Computed values

formula & system & method & remark & result \\
\hline
F-Si(100) surface (2×1, 1 F on each dimer atom) & etch step (*Si)2(*SiF)SiF + NF3(g) → (*Si)(*SiF)SiF2 + *Si(NF2) (NF3 breaking the Si-Si back bond), 1.18 nm² surface cell & transition-state theory on r2SCAN+rVV10 & this method missed its lab check on barriers; a lower path may exist; other bonds change too & log10 of the rate of crossing the barrier in s⁻¹ (from the gas at 1 Torr, per free site, 25 °C) -1.9; log10 of the rate of crossing the barrier in s⁻¹ (from the gas at 1 Torr, per free site, 250 °C) 0.0; log10 of the rate of crossing the barrier in s⁻¹ (from the gas at 1 Torr, per free site, 600 °C) 1.2; log10 of the rate constant of crossing the barrier in s⁻¹ (from the adsorbed state, 25 °C) 4.6; log10 of the rate constant of crossing the barrier in s⁻¹ (from the adsorbed state, 250 °C) 8.1; log10 of the rate constant of crossing the barrier in s⁻¹ (from the adsorbed state, 600 °C) 9.9 \\
α-cristobalite SiO$_2$(101) with a single-silanol density of 4.9 nm⁻² & reaction O-H* + SiMe4 → O-SiMe3* + CH4 (first ligand exchange), 1.63 nm² supercell & transition-state theory on HSE06-D3(BJ)//r2SCAN+rVV10 with a ωB97M-V cluster correction & r2SCAN+rVV10 missed its lab check on barriers & log10 of the rate of crossing the barrier in s⁻¹ (from the gas at 1 Torr, per free site, 100 °C) -18.9; log10 of the rate of crossing the barrier in s⁻¹ (from the gas at 1 Torr, per free site, 200 °C) -14.7; log10 of the rate of crossing the barrier in s⁻¹ (from the gas at 1 Torr, per free site, 300 °C) -12.0; log10 of the rate of crossing the barrier in s⁻¹ (from the gas at 1 Torr, per free site, 400 °C) -10.0; log10 of the rate constant of crossing the barrier in s⁻¹ (from the adsorbed state, 100 °C) -14.1; log10 of the rate constant of crossing the barrier in s⁻¹ (from the adsorbed state, 200 °C) -8.8 \\
Ge(110), with one H on each top Ge atom & etch step (*Ge)(*GeH)2GeF + H2O(g) → (*GeH)2GeF(OH) + *GeH (H2O breaking the Ge-Ge back bond), 1.36 nm² cell & transition-state theory on RPBE//r2SCAN+rVV10 & r2SCAN+rVV10 missed its lab check on barriers & log10 of the rate of crossing the barrier in s⁻¹ (from the gas at 1 Torr, per free site, 25 °C) -20.6; log10 of the rate of crossing the barrier in s⁻¹ (from the gas at 1 Torr, per free site, 250 °C) -10.8; log10 of the rate of crossing the barrier in s⁻¹ (from the gas at 1 Torr, per free site, 600 °C) -5.4 \\
a-Si$_3$N$_4$ slab carrying 4.3 F and 4.3 NH per nm² of surface & etch step (*N)SiF3 + CF4(g) → *N(CF3) + SiF4(g) (CF4 breaking the last Si-N back bond; once the site has reacted with 2 HF), Si site, reactant r(Si-F) = 1.57, 1.58, 1.58 Å and r(Si-N) = 1.67 Å, rupture of the 1.67 Å bond, A$_{cell}$ = 1.16 nm² & transition-state theory on r2SCAN+rVV10 & this method missed its lab check on barriers; a structure isn't fully relaxed; its edge-sharing tetrahedra may be unusually reactive; one patch of a glass that a learned potential made; one site of one small amorphous model; the surface is metastable, as it has a lower form & log10 of the rate of crossing the barrier in s⁻¹ (from the gas at 1 Torr, per free site, 25 °C) -52.1; log10 of the rate of crossing the barrier in s⁻¹ (from the gas at 1 Torr, per free site, 250 °C) -29.0; log10 of the rate of crossing the barrier in s⁻¹ (from the gas at 1 Torr, per free site, 600 °C) -16.5; log10 of the rate constant of crossing the barrier in s⁻¹ (from the adsorbed state, 25 °C) -47.8; log10 of the rate constant of crossing the barrier in s⁻¹ (from the adsorbed state, 250 °C) -22.5; log10 of the rate constant of crossing the barrier in s⁻¹ (from the adsorbed state, 600 °C) -9.0 \\